monoclinic HfO2, Si_Hf, charge +1, spin 1/2, about C1 symmetry, nucleus: Si with 5 O at 1.71 to 1.88 Å, part of the defect, 2.76 Å from the atom with the most spin by r2SCAN on HSE06 geometries -> integrated spin magnetization in the atom's Voronoi volume -0.007 electrons
reaction Mo(C6H6)(CO)3* → Mo(cyclo[CCHCHCHCHCH])(CO)3* + H* on Mo(110) precovered with 11.4 O per nm², supercell area of 1.75 nm² by harmonic transition-state theory on rev-vdW-DF2 (remark: this method missed its lab check on clean surfaces' barriers; the layer rearranges into a higher form than its reference, and a lower one may exist; the layer has a lower arrangement that the search missed) -> log10 of the forward rate constant in s⁻¹ at 200 °C -4.9, log10 of the forward rate constant in s⁻¹ at 300 °C -1.7, log10 of the forward rate constant in s⁻¹ at 400 °C 0.6
transition state of the gas-phase ligand exchange Ru(Me-amd)2(CO)2 + AlH3 → RuH(Me-amd)(CO)2 + AlH2(Me-amd), singlet path, step 1 of 2; Me-amd: N,N'-dimethylacetamidinate by ωB97X-D3(BJ) -> magnitude of the imaginary wavenumber 200 cm⁻¹, additional inter-reactant Ru–Al bond distance 3.13 Å, Mayer bond index of the additional Ru–Al bond joining the two reactants 0.12, Hirshfeld charge of the first reactant fragment 0.34 e
first TS on the Si–O cleavage pathway for attack of H3PO4 together with H3O⁺ on the SiO2 model cluster Si(OSiH3)2F-OSiH3 in water, 3 further explicit waters, etchant at 1 mol/L, its parts already together, associative path; at this point: Si-O forms by B3LYP-D4/C-PCM -> Si–O_LG distance (LG: leaving group) 1.610 Å, magnitude of the imaginary wavenumber 90 cm⁻¹, length of the partially formed Si-O bond 2.321 Å, bond angle between the attacking and departing groups 80 degrees
gas-phase DEA reaction SiHFClBr + e⁻ → SiFClBr + H⁻ by CCSD(T)//ωB97X-D3(BJ) (remark: not checked against measurements) -> thermochemical reaction threshold ΔE(0 K) 3.27 eV
acetic acid vapor adsorbed on unpassivated Ti(0001), not dissociated, surface concentration 0.84E14 cm-2 by r2SCAN+rVV10 (remark: this method missed its lab check; the slab's magnetism is unchecked; the slab's magnetism is probably much exaggerated; at best metastable, as a reacted form is lower in r2SCAN+rVV10) -> energy of adsorption, negative when adsorption is favorable -2.75 eV
bare (10-10) surface of wurtzite ZnO, ligand transfer O* + Htfac → O-H* + tfac* (tfac = trifluoroacetylacetonate), which hands tfac to a top Zn atom (originally bonded to 3 O), 1.34 nm² supercell by RPBE//r2SCAN+rVV10 (remark: not checked against measurements; a higher saddle may lie on the way; a lower path may exist; the saddle covers only a later part of the step; the saddle may be that of another motion) -> activation barrier from the start of the path 0.07 eV, transition-state energy relative to the separated reactants -0.04 eV, highest overall barrier between any state and a later state on the energy profile 0.22 eV
gas-phase reaction Zn(allyl)Me → ZnMe + allyl by CCSD(T)//PBE0-D3(BJ) (remark: not checked against measurements; the program warned about an electronic state) -> reaction enthalpy for bond cleavage at 298 K 257.2 kJ mol⁻¹
Si-site Ru at the (011) twin boundary in the C54 phase of TiSi2, areal solute density 1/1.13 nm⁻², indices referred to a cell with a < b < c by PBEsol (remark: not checked against measurements; the fracture surfaces are metastable) -> Rice-Wang change in cleavage work per impurity atom (negative when embrittling), impurity at its minimum-energy site on either cleaved surface -0.88 eV
oxygen interstitial solute in the (103)[010] symmetric tilt grain boundary of WSi2 with the C11b structure, solute coverage of one atom per 1.00 nm² by PBEsol (remark: not checked against measurements) -> Rice-Wang change in work of separation per solute atom, solute left in its as-cleaved position (negative if embrittling) -3.28 eV
(2×1) Ge(100) with one fluorine atom chemisorbed on each atom of the surface dimers, etch step (*Ge)2(*GeF)GeF + HF(g) → (*Ge)2GeF2 + *GeHF (HF breaking the Ge-Ge dimer bond), cell area 1.28 nm² by rev-vdW-DF2//r2SCAN+rVV10 (remark: r2SCAN+rVV10 missed its lab check on barriers) -> E_act (adsorbed reactants → TS) 1.05 eV, transition-state energy relative to the separated reactants 0.67 eV, reverse barrier 1.42 eV
PH* → H* + P* step on Si-terminated RhSi(011), a MnP-type structure indexed with b < a < c by r2SCAN+rVV10//rev-vdW-DF2 (remark: not checked against measurements) -> energy change of the surface reaction, each species adsorbed on its own -0.33 eV